PBE0-D3(BJ)//ωB97X-D3(BJ) gives O-atom loss on electron ionization of gaseous IrO(OH) (products: Ir(OH)⁺ + O + 2 e⁻) (remark: not checked against measurements) a reaction threshold energy from thermochemistry at 0 K of 14.30 eV.
LDA on rescaled PBEsol geometries gives the (7 7 -1)-oriented surface of copper (No. 225) (vicinal to (110), no surface reconstruction) (remark: not checked against measurements) a surface energy per unit area of 2.1 J m⁻².